DFT results

- amorphous InGaZnO_x (In/Ga/Zn molar ratio 1/3/6), O atom (bonded to 1 Ga and 2 Zn; 3.19 Å from the defect) at an O vacancy holding one H (charge +1; as H on metal; the missing O was bonded to 1 Ga and 2 Zn; nearest metals Zn at 1.8 Å, Ga at 1.8 Å, Ga at 2.8 Å, Zn at 2.9 Å and Zn at 3.4 Å): DFT (r2SCAN) (remark: not checked against measurements; a learned potential made the glass; without the cell's charged background, about 0.2 eV higher per unit of positive charge; with the core hole its sign may differ) initial-state O 1s core-level binding energy shift relative to the O average in the defect-free film -0.36 eV, initial-state ΔBE(O 1s) vs. the same atom without the defect 0.08 eV
- amorphous InGaZnO_x (In/Ga/Zn molar ratio 2/1/2), O atom (bonded to 2 In and 2 Zn; 2.81 Å from the defect) at interstitial H (charge +1; as a hydroxyl; nearest metals Zn at 2.4 Å, Zn at 2.5 Å, Zn at 2.5 Å, In at 2.6 Å and In at 3.0 Å): DFT (r2SCAN) (remark: not checked against measurements; a learned potential made the glass; includes a lasting rearrangement of the glass; without the cell's charged background, about 0.2 eV higher per unit of positive charge; with the core hole its sign may differ) initial-state O 1s core-level binding energy shift relative to the O average in the defect-free film -0.19 eV, initial-state ΔBE(O 1s) vs. the same atom without the defect 0.10 eV
- amorphous Ga-Zn oxide (Ga:Zn = 2:1), O atom (neighbours Ga at 1.86 Å (which has 5 O), Ga at 1.87 Å (5 O), Zn at 1.93 Å (4 O); 3.87 Å from the defect) at an O vacancy holding one H (charge +1; as H on metal; the missing O was bonded to 3 Ga; nearest metals Ga at 1.6 Å, Ga at 2.2 Å, Ga at 2.7 Å, Zn at 3.2 Å and Ga at 3.5 Å): DFT (r2SCAN) (remark: not checked against measurements; a learned potential made the glass; without the cell's charged background, about 0.2 eV higher per unit of positive charge; with the core hole its sign may differ) initial-state O 1s core-level binding energy shift relative to the O average in the defect-free film -0.17 eV, initial-state ΔBE(O 1s) vs. the same atom without the defect -0.44 eV
- amorphous Ga-Zn oxide (Ga:Zn = 1:1), O atom (bonded to 2 Ga and 2 Zn; 3.92 Å from the defect) at interstitial H (charge -1; as a hydroxyl; nearest metals Zn at 2.4 Å, Zn at 2.4 Å, Zn at 2.6 Å, Zn at 2.7 Å and Zn at 3.2 Å): DFT (r2SCAN) (remark: not checked against measurements; a learned potential made the glass; metals trap two of the electrons; includes a lasting rearrangement of the glass; without the cell's charged background, about 0.2 eV higher per unit of positive charge; with the core hole its sign may differ) initial-state O 1s core-level binding energy shift relative to the O average in the defect-free film 0.94 eV, initial-state ΔBE(O 1s) vs. the same atom without the defect 0.42 eV